DFT results

According to r2SCAN, tetragonal Ir₂Rh₅Co (space group I4/mmm) has a worst-axis resistivity scaling figure of merit ρ_0 × λ of 8.37 ×10⁻¹⁶ Ω m².

At the r2SCAN level, Li2Ag3PuO6 (space group C2/m) shows an E_f of -1.6 eV atom⁻¹.

According to r2SCAN, Sc5NbZn4 (space group P4/mmm) has an average volume of scandium atoms by Bader partitioning of 12.3 Å3, an average volume of niobium atoms by Bader partitioning of 30.4 Å3 and an average volume of zinc atoms by Bader partitioning of 24.3 Å3.

At the r2SCAN level, tetragonal Cr₄ZrSc (space group I4̄m2) shows a main component V_zz of the EFG tensor at Sc of 1.00 ×10²¹ V/m², an asymmetry parameter η of the Sc EFG tensor of 0.00, a size of the Sc NMR quadrupolar coupling C_Q of 5.34 MHz, a position of the highest-frequency peak in the scandium NQR spectrum of 1.14 MHz, a main component V_zz of the EFG tensor at Zr of 4.71 ×10²¹ V/m² and an asymmetry parameter η of the Zr EFG tensor of 0.00.